First-principles data

compound & symmetry & system & theory & remark & result \\
\hline
As2Se3 (diarsenic triselenide) & No. 12 & Nb at the As position (3-fold site), substitution level 1/12 & OFR2 & doubtful: it includes the strain energy of another functional's geometry & ΔE_sub -0.62 eV \\
MgCN2 (magnesium carbodiimide) & No. 166 & Ta at the Mg position, substitution level 1/16 & rMGGAC & - & calculated maximum gap around the Fermi energy 3.075 eV; calculated electronic gap between occupied and empty levels 1.256 eV \\
Cu3Sn intermetallic & No. 139 & Ni at the Cu position (site 2 of 2), substitution level 1/24 & GAM & - & density of states N(E) averaged over approximately E_F ± 0.4 eV 0.255 states/eV per atom \\
WGe2 (tungsten digermanide) & No. 139 & Sn at the W position, substitution level 1/9 & r²SCAN & - & unit cell dimension a 3.373 Å; c-axis lattice parameter 8.284 Å; ⟨d⟩ from the doped site to its 10 NNs 2.853 Å; change in average atomic volume 4.299 % \\
zirconium titanium antimonide ZrTi6Sb6 & No. 191 & (10-11) slab, slab thickness = 4.3 Å & vdW-DF2 & - & density of states N(E) averaged over approximately E_F ± 0.2 eV 0.999 states/eV per atom \\
zirconium niobium sulfide Zr3NbS8 & No. 166 & free-standing 2D crystal, thickness 1 layer & HSE06 & doubtful: it includes the strain energy of another functional's geometry & formation energy from the elements -1.54 eV atom⁻¹ \\
scandium selenide Sc5Se8 & No. 12 & neutral Sc interstitial, supercell size: 26 atoms & r²SCAN & doubtful: the result may have an error that comes from the set-up or the analysis & maximum atomic displacement in the host lattice 4.660 Å \\
TlSe-type indium(II) telluride & - & Hf at the In position (10-fold site), substitution level 1/16 & r²SCAN+SOC & doubtful: the cell's symmetry or starting geometry may have kept it from a lower structure & ΔE_sub 1.47 eV \\
Bi2Sb2Te3 & R-3m & As substituting for Bi, 1 in 8 & r²SCAN & - & unit cell dimension a 4.359 Å; c-axis lattice parameter 43.28 Å; ⟨d⟩ from the doped site to its 3 NNs 2.802 Å; change in average atomic volume -1.389 % \\
Rh2Au3Zn4 intermetallic & No. 164 & (0001) slab, slab thickness = 8.2 Å & r²SCAN & - & density of states N(E) averaged over approximately E_F ± 0.2 eV 0.436 states/eV per atom \\
NbO & Pm-3m & Pb substituting for Nb, 1 in 12 & GGA-PBEsol & - & ΔE_sub 4.17 eV \\
MgCd3S2Se2(11-20) slab & No. 160 & slab thickness = 4.2 Å & r²SCAN+D3(BJ)-ATM & doubtful: it includes the strain energy of another functional's geometry & surface energy 0.46 J/m^2 \\
CdI2 (cadmium diiodide) & No. 166 & free-standing 2D crystal, 3 ML & HSE06+D3 & - & cleavage energy E_cl 0.14 J/m^2 \\
magnesium vanadium oxide MgVO3 & No. 63 & - & PET-OMat-S+D3(BJ) (machine-learned potential) & - & shear modulus (VRH average) 31.31 GPa; VRH Young's modulus 85.99 GPa; ν_H 0.373 \\
Hf2Se3Te & No. 6 & - & HSE06+D3 & - & unit cell dimension a 6.512 Å; cell length b 3.792 Å; c-axis lattice parameter 6.557 Å; ρ 7.400 g cm⁻³; mean distance to the closest neighbouring atom 2.691 Å; interaxial angle β in the conventional cell 90.28 deg \\
GeSbF5 & P1 & Sn substituting for Sb (site 2 of 2), 1 in 4 & r²SCAN+D3(BJ) & - & net magnetic moment of the simulation cell (spin only) 0.999 Bohr magnetons; largest atomic spin magnetic moment 0.469 Bohr magnetons \\